Calculated properties

Sc8CoCu2 (C2/m)
functional: r2SCAN
shear modulus of elasticity: 37 GPa
elastic modulus (E): 95 GPa

ikunolite (Bi₄S₃), (0001)-oriented surface
functional: r2SCAN+rVV10
specific surface energy: 0.2 J/m²

SbSiTe3 (R-3)
functional: r2SCAN+rVV10
static εr: 33

VSCl (C2/m), temperature: 300
functional: r2SCAN+U+rVV10
remark: without scattering by spins
phonon thermal conductivity κph in the direction where it is highest, from the Boltzmann equation with r2SCAN+U at room temperature: 20.89 W m⁻¹ K⁻¹
r2SCAN+U BTE mean phonon thermal conductivity at room temperature neglecting phonon-isotope scattering: 11.89 W m⁻¹ K⁻¹
κL along a at room temperature (BTE, r2SCAN+U): 1.80 W m⁻¹ K⁻¹
lattice thermal conductivity along the b axis at room temperature (BTE, r2SCAN+U): 20.89 W m⁻¹ K⁻¹
c-axis lattice thermal conductivity at room temperature from the Boltzmann transport equation with r2SCAN+U: 12.87 W m⁻¹ K⁻¹

AgZn2GaSe4 (I-42m), gap: HSE06, wavelength: 589, thickness: 500
functional: r2SCAN
theoretical Kane energy EP of the lowest direct interband transition: 3.25 eV

Mo₃Zn₂N (P4₁32)
functional: r2SCAN
volume: 13 Å³/atom

Rh₂ZrSi (Pnma)
functional: r2SCAN
ωp,mid/ωp,max (principal values): 0.77
flat-surface solar absorptance: 44 %
visible light transmittance of a film 10 nm thick: 19 %
LSPR quality factor −ε′/ε″ (λ = 633 nm): 0.00
power reflection coefficient at 633 nm: 52 %
difference in %R between polarizations (λ = 633 nm): 11 points

Ba₂Sn₂Bi (Cmmm)
functional: r2SCAN+rVV10
volume: 36 Å³/atom

LiScSiO4 (Pnma)
functional: r2SCAN
magnetic moment per atom: 0.0 μB per atom

Cs₂SbBr₅ (I4mm)
functional: r2SCANh
theoretical direct gap Eg^dir: 3.73 eV
volumetric mass density: 3.95 g/cc
E_hull (compound itself excluded from the hull): 15 meV atom⁻¹

Ca4TeS3 (R3m)
functional: r2SCAN+rVV10
magnetic moment per atom: 0.0 μB per atom

CdZnSb2 (P212121), (010) surface
functional: r2SCAN+rVV10
specific surface energy: 0.5 J/m²